Calculated properties

| formula | functional | dopant segregation energy referenced to the bulk [eV] | ΔΦBn [eV] |
|---|---|---|---|
| Al for Si in plane 2 (site 2, with 2 Ge and 2 Si as neighbours) at a contact of amorphous Ti0.50(Si,Ge)0.50 on Si0.5Ge0.5, sample 3 | HSE06 + SOC | -0.79 | 0.200 |
| a-Ti0.50(Si,Ge)0.50/Si0.5Ge0.5 contact sample no. 10 with P_Ge at film site no. 11 (6 Ti + 2 Si coordination) | HSE06 (VASP, unrelaxed, k points: 2) | -1.45 | -0.004 |
| B-doped a-Ti0.50Si0.50/Si contact (sample 10, dopant on Si site 2 in plane 2, with 4 Si neighbors) | r2SCAN (our DFT code, unrelaxed, k points: 4) | -0.48 | 0.383 |
| Ga_Si at the a-Ti0.50(Si,Ge)0.50/Si0.5Ge0.5 contact (sample 13, plane 1, site 1, neighbours: 2 Ge, 2 Si) | r2SCAN (our DFT code, on VASP's structure) | -0.26 | 0.09 |